Task: estimate the transition-state theory on optB88-vdW//r2SCAN+rVV10 result for MoO2Cl2 adsorbed on a full inhibitor layer of benzotriazole (bound by benzotriazole + NH2* → C6H4N3* + NH3; 3.4 per nm²) on amorphous Si3N4 with 4.3 NH2 and 4.3 NH per nm² (1.16 nm² cell, gas at 10 Pa) (remark: not checked against measurements; one patch of a glass that a learned potential made; the slab has a lower form; with estimated vibrations).
Answer: log10(equilibrium coverage) of the molecularly adsorbed species at 400 °C, as a fraction of sites and with reactions neglected -7.1

Q: What does HSE06 (partly with r2SCAN force constants) + T-matrix and Boltzmann transport give for phosphorus-site oxygen in B3 AlP (charge -1, O relaxed off the site, no free-carrier scattering) (remark: the same calculation in r2SCAN missed its lab check on dopants that give free carriers; the defect's scattering is probably a little low)?
A: The κph (T = 300 K, n_def = 1 × 10¹⁷ cm⁻³) is 105 W/m-K, the lattice thermal conductivity (LTC) with 1 × 10^18 defects/cm^3 at T = 300 K is 104 W/m-K, the lattice thermal conductivity at 300 K for a defect concentration of 1 × 10¹⁹ cm⁻³ is 90.6 W/m-K, the lattice thermal conductivity κL (300 K, 1e20 defects/cm³) is 48.4 W/m-K and the κph (T = 300 K, n_def = 1 × 10²¹ cm⁻³) is 17.3 W/m-K.

Q: What does rev-vdW-DF2 give for scission of surface-bound RuO(CH2CHCHCH2) into surface-bound RuO and CH2CHCHCH2 on Ru(0001) (remark: this method puts whole depositions too far uphill)?
A: The energy of reaction with all species adsorbed separately is 0.10 eV.

Task: estimate the LAK on r2SCAN geometries result for an In atom (neighbours O at 2.08, 2.08, 2.10, 2.14 and 2.22 Å; nearest metal Zn at 2.97 Å; 3.18 Å from the defect) at interstitial H (charge 0; as H on metal; nearest metals Zn at 1.7 Å, In at 2.4 Å, Zn at 3.0 Å, In at 3.2 Å and Zn at 3.2 Å) in a-In–Ga–Zn–O with cation ratio In:Ga:Zn = 4:2:3 (remark: a learned potential made the glass; the structure isn't a minimum in HSE06; the isotropic part lacks core polarization; this form is never the stable one in HSE06).
Answer: isotropic hyperfine interaction with the indium-115 nucleus -36.1 MHz, smallest-magnitude principal value of the ¹¹⁵In hyperfine tensor -35.3 MHz, principal hyperfine parameter Aii of ¹¹⁵In (second largest in magnitude) -36.1 MHz and strongest principal hyperfine coupling to the indium-115 nucleus -36.9 MHz

Task: estimate the ωB97M-V/SMD//B3LYP-D4 result for the aqueous cleavage of the Si-As bond of Si(OH)3-AsH2 (a cluster model of arsenic-doped silicon) by HF (3 further explicit waters, etchant at 1 mol/L, associative path) (remark: this method missed its lab check).
Answer: complexation free energy at 25 °C (reactant complex minus separated reactants) 23.4 kJ/mol, Gibbs free energy of the first transition state (Si-F bond formation) relative to the separated reactants at 25 °C 58.5 kJ/mol, free energy of intermediate 1 (adduct) at 25 °C with respect to the separated reactants 40.5 kJ/mol, ΔG of TS2 vs. separated reactants (Si–As cleavage, 25 °C) 55.9 kJ/mol, G(INT2) − G(separated reactants) at 25 °C (bond broken, new group on the center) 35.9 kJ/mol and free energy of the product complex with respect to the isolated reactants at 25 °C -90.0 kJ/mol

Q: What does r2SCAN+rVV10 give for Al adatom on free-standing 1H-MoS2 monolayer with a θ = 21.8° 5-7 tilt GB featuring Mo-Mo bonds (where it lands)?
A: The net atomic charge of Al from Bader analysis is 1.60 e, the Hirshfeld spin moment of Al is 0.48 μB, the net magnetic moment (spin) is 3 μB, the minimum Al–S distance is 2.33 Å and the minimum Al–Mo distance is 2.75 Å.

Q: What does PBE0-D3(BJ)/SMD//B3LYP-D4 give for the aqueous cleavage of the Si-N bond of Si(NH2)2F-NHSiH3 (a cluster model of silicon nitride) by water (4 further explicit waters, in pure water, associative path) (remark: this method missed its lab check)?
A: The free energy of the adduct INT4 relative to the isolated reactants at 25 °C is 25.2 kJ/mol, the Gibbs energy change from the separated reactants to the fifth intermediate (adduct) at 25 °C is 9.4 kJ/mol, the Gibbs energy ΔG of transition state 6 (silicon–nitrogen bond cleavage) at 25 °C referenced to the reactants at infinite separation is 21.3 kJ/mol and the free energy of the product complex with respect to the isolated reactants at 25 °C is -57.3 kJ/mol.

Task: estimate the ωB97M-V/SMD//B3LYP-D4 result for the second transition state in the aqueous cleavage of the Si-C bond of Si(OH)2F-CH2SiH3 (a cluster model of SiC or SiCO) by HF2⁻ (3 further explicit waters, etchant at 1 mol/L, associative path; at this point: Si-C breaks and H transfer).
Answer: Wiberg bond index of the Si–C bond to the leaving group 0.44, IAO charge on the central Si atom 1.92 e and IAO partial charge of the leaving carbon atom -1.09 e

Task: estimate the r²SCAN result for hafnium-site indium complexed with hafnium-site silicon in baddeleyite-type HfO2 (charge -1, C1 symmetry).
Answer: average distance between the defect Si atom and 2 neighboring O atoms 1.647 Å and net spin magnetic moment 0 μB

Q: What does r2SCAN with semicore states give for the 54 In atoms in amorphous In-Ga mixed oxide with a molar In-to-Ga ratio of 3:1 (defect-free, quenched sample 3) (remark: such values missed their lab check, which had only other elements; a learned potential made the glass)?
A: The mean absolute ¹¹⁵In quadrupolar coupling constant C_Q over all sites is 232 MHz, the mean absolute value of C_Q (e²qQ/h) for ¹¹⁵In in the 20 InO5 polyhedra is 241 MHz and the mean absolute value of C_Q (e²qQ/h) for ¹¹⁵In in the 33 InO6 polyhedra is 229 MHz.

Task: estimate the rev-vdW-DF2 result for solid Zn(hfac)2 (molecular crystal, space group C2/c, 4 formula units per primitive cell, an ordered model of a disordered crystal) (remark: this method missed its lab check on differences between like compounds; melting and decomposition are ignored; this method overstates metal-organics' vapor pressures, on average over tenfold; a very soft mode may overstate the entropy and pressure; this functional's sublimation energies depend on the pseudopotentials).
Answer: common logarithm of the equilibrium vapor pressure in Pa at 25 °C 0.1, common logarithm of the equilibrium vapor pressure in Pa at 75 °C 2.7, common logarithm of the equilibrium vapor pressure in Pa at 125 °C 4.6 and temperature for a sublimation pressure of 1 Torr 336 K

Task: estimate the r2SCAN+rVV10 result for a slab model of the antipolar orthorhombic Pbca ZrO2 (201) surface (free-standing, 5 cation layers) (indexed on a 10.1 × 5.3 × 5.1 Å cell, bare) (remark: not checked against measurements; it may have no barrier to the lower form; only metastable).
Answer: average bond length of 2-fold coordinated O at the surface with the lower vacuum level 2.06 Å, ⟨q_Bader⟩ of O bound to 2 cations at the lower-E_vac surface -1.32 e, average bond length of 3-fold coordinated O at the surface with the lower vacuum level 2.14 Å and ⟨q_Bader⟩ of O bound to 3 cations at the lower-E_vac surface -1.31 e